{"compound": "Ca2SSe", "space_group": "P4/mmm, no. 123", "system": "(001) biaxial strain, ε_∥ = +1.5%, ε_⊥ = 0", "method": "PBEsol", "computed VBM–CBM gap [eV]": 2.07}
{"compound": "CsRb2LuI6", "space_group": "R3", "method": "r²SCAN+D3(BJ)", "computed VBM–CBM gap [eV]": 4.35}
{"compound": "NbCo4Al", "space_group": "F-43m, no. 216", "system": "+1.5% strain applied along the [001] axis", "method": "r2SCAN", "computed VBM–CBM gap [eV]": 0.00}
{"compound": "Na2PbSe2O8", "space_group": "R-3m, no. 166", "method": "HSE06", "computed VBM–CBM gap [eV]": 5.00}
{"compound": "Zn2Hg4STe5", "space_group": "P3m1, no. 156", "method": "LDA", "computed VBM–CBM gap [eV]": 0.00}
{"compound": "V2Al3", "space_group": "C2/m, no. 12", "method": "optB86b-vdW", "computed VBM–CBM gap [eV]": 0.00}
{"compound": "LiScIrP", "space_group": "F-43m, no. 216", "method": "MS2", "computed VBM–CBM gap [eV]": 0.17}
{"compound": "SnPt2S4Se2", "space_group": "P3m1, no. 156", "system": "+1.5% strain applied along the [1-100] axis", "method": "DD-PBE0", "computed VBM–CBM gap [eV]": 0.73}